Ga3Al2N2Sb3 (I-4m2) was studied in r2SCAN, where its volume per atom equals 20 Å³/atom.
Within r2SCAN, Sc3Rh2 (P-3m1) is found to have a (ρλ)_c of 9.998 10⁻¹⁶ Ω m².